Simulation summary

Q: What does PBEsol give for the band of the Si-O stretch of O bonded to Hf and Si (mixed with the Hf-O stretch of O bonded to Hf and Si; one mode per cell) at the reacting site after the step O-H* + Hf(OiPr)4 → O-Hf(OiPr)3* + iPrOH on α-cristobalite SiO2(101) with a single-silanol density of 4.9 nm⁻² (lateral cell size 1.6 nm²) (remark: not checked against measurements; another conformer than in r2SCAN+rVV10; the product may have lower forms)?
A: The surface-normal component of the infrared intensity per cell is 370 km/mol.